First-principles data

Crystal, Space group, Case, Functional, Remark, Result
cesium bismuth selenide CsBiSe2, "R3m, No. 160", -, PET-MAD-S 1.6 (machine-learned potential), -, B0 32 GPa
barium gallium tin phosphide Ba2GaSnP, "P2_1/m, No. 11", -, HSE06 hybrid DFT, -, calculated band gap 0.30 eV
MgAg2SnTe4, Ama2, -, HSE06 hybrid DFT, -, crystal density 5.349 g cm⁻³; ⟨dNN⟩ 2.772 Å; lattice parameter a 9.219 Å; b lattice parameter 9.177 Å; c-axis length 12.76 Å
ZrV2NiSi2, R-3m, -, r2SCAN meta-GGA, -, volume 16.6 Å^3/atom
nickel antimonide Ni3Sb, "P6_3/mmc, No. 194", at 15 GPa, PBEsol+DMFT, -, largest persistent d-electron local moment in the paramagnet 0.065 Bohr magnetons; maximum equal-time d-shell moment 0.960 Bohr magnetons; quasiparticle mass renormalization 1.400
vanadium carbide V3C, "Pnma, No. 62", -, HSE06 hybrid DFT, -, E_f -0.45 eV/atom
Li2C2N2SeS, P1, P1 order with 67% unlike pairs, r2SCAN meta-GGA, doubtful: the cell isn't fully relaxed, volume 21.8 Å^3/atom
VNbTaO6, P42nm, no spin, DFT (PBEsol), -, density of states N(E) averaged over approximately EF ± 0.4 eV 0.466 states/eV per atom; energy relative to the solution obtained from ferromagnetic initial spins 209.1 meV per V atom
C5H8NO3PS, P21/c, -, PBEsol+D3, doubtful, mh* (harmonic average over directions) 5.451 m_0
intermetallic FeCo4In5, "P4/mmm, No. 123", +1.6% uniaxial strain along [110], SevenNet-l3i5 (machine-learned potential), -, strain energy 0.941 meV per atom; tension-positive uniaxial stress 1.286 GPa
sodium magnesium titanium sulfide Na2MgTiS4, "I-42m, No. 121", -, PET-MAD-S 1.6+D3(BJ) (machine-learned potential), -, second-order elastic constant C44 4.35 GPa; Poisson's ratio from the Hill-averaged bulk and shear moduli 0.353
intermetallic Rh3Al4, "R-3m, No. 166", -, SevenNet-l3i5 (machine-learned potential), -, GH 41.99 GPa; E_Hill 115.7 GPa; second-order elastic constant C11 232.2 GPa; second-order elastic constant C12 134.8 GPa; second-order elastic constant C13 110.5 GPa; second-order elastic constant C33 244.2 GPa
NaCaIrH6, P4/nmm, +1.6% biaxial strain in the (001) plane, HSE06 hybrid DFT, -, volume 10.9 Å^3/atom
GaAlPSb, P3m1, -, DFT-LDA, without LO-TO splitting, top zone-centre optical mode 423 1/cm
scandium indium oxide Sc3InO, "Pm-3m, No. 221", -, SevenNet-0 (machine-learned potential), -, lowest optical phonon frequency at Γ (imaginary shown as negative) 73.35 1/cm
tin platinum selenide SnPt2Se6, "C2/m, No. 12", +0.5% uniaxial strain along [010], r2SCAN+D3(BJ), -, volume 23.4 Å^3/atom